* BaZrSiO5 in C2/c, neutral Ba-on-Zr antisite, 32-atom cell: optB88-vdW total magnetization of the cell 1.999 Bohr magnetons, highest spin moment of any atom 0.420 Bohr magnetons
* Li2O in Pnma, Cr substituting for Li (3-fold site), 1 in 32: DFT-LDA total magnetization of the cell 5 Bohr magnetons, highest spin moment of any atom 3.976 Bohr magnetons
* MnBi2S4 in I41/amd, Cd replacing Bi, 1/8 substitution: PBEsol+SOC (remark: doubtful) total magnetization of the cell 0.064 Bohr magnetons, highest spin moment of any atom 3.883 Bohr magnetons, largest single-atom μ_orb (magnitude) 0.011 Bohr magnetons
* Sn2Ge3SiN8 in R3m, neutral Sn vacancy defect (6-fold site), cell size N_atoms = 28: vdW-DF2 total magnetization of the cell 4 Bohr magnetons, highest spin moment of any atom 0.548 Bohr magnetons